Computed values

When TeMo3O12 (space group Pm) is calculated with rev-vdW-DF2, the density is 5.026 g/cm³, the mean distance to the nearest neighbour is 1.803 Å, the lattice constant a is 3.857 Å, the lattice constant b is 3.754 Å, the lattice constant c is 13.86 Å and the β of the conventional cell is 90.59 °.

When TiAl (L1_0, P4/mmm) is measured, the density is 3.89 g/cm³. When TiAl (tetragonal P4/mmm) is measured, a = 2.826, c = 4.074 Å (phase in multiphase Dy-doped Ti-Al alloy, XRD Rietveld refinement). We ran GGA-PBE on gamma titanium aluminide and found that its density is 3.833 g/cm³, its mean distance to the nearest neighbour is 2.821 Å, its lattice constant a is 2.821 Å, its lattice constant c is 4.076 Å and its shortest distance from Al to another atom is 2.821 Å.

When SnSiO4 (space group P21) is calculated with GGA-PBE, the density is 3.523 g/cm³, the mean distance to the nearest neighbour is 1.745 Å, the lattice constant a is 5.297 Å, the lattice constant b is 4.845 Å, the lattice constant c is 7.744 Å and the β of the conventional cell is 90.05 °.

We ran GGA-PBEsol on Fe2CoPd (space group R-3m) and found that its density is 9.481 g/cm³, its mean distance to the nearest neighbour is 2.494 Å, its lattice constant a is 2.609 Å, its lattice constant c is 24.69 Å and its mean distance from the Pd site to its 12 nearest neighbours is 2.628 Å.

When TiC (Fm-3m) is measured, the density is 4.9 g/cm³ (fibre). We ran GGA-PBEsol on titanium monocarbide (TiC) (space group P63mc) and found that its density is 4.317 g/cm³, its mean distance to the nearest neighbour is 2.023 Å, its lattice constant a is 3.527 Å, its lattice constant c is 8.550 Å and its mean distance from the Ti site to its 4 nearest neighbours is 2.065 Å.

When zinc tetraphosphide (ZnP4) (space group P21/c) is calculated with r²SCAN, the density is 3.420 g/cm³, the mean distance to the nearest neighbour is 2.235 Å, the lattice constant a is 5.026 Å, the lattice constant b is 5.023 Å, the lattice constant c is 7.407 Å and the β of the conventional cell is 100.6 °.

We ran r²SCAN on Ga5PAs3Sb (space group Cm) and found that its density is 5.166 g/cm³, its mean distance to the nearest neighbour is 2.438 Å, its lattice constant a is 13.39 Å, its lattice constant b is 4.046 Å, its lattice constant c is 9.901 Å and its β of the conventional cell is 119.5 °.

When Ta2Mo2CN3 (space group C2/m) is calculated with GGA-PBEsol, the density is 12.35 g/cm³, the mean distance to the nearest neighbour is 2.153 Å, the lattice constant a is 12.05 Å, the lattice constant b is 2.948 Å, the lattice constant c is 5.054 Å and the β of the conventional cell is 114.4 °.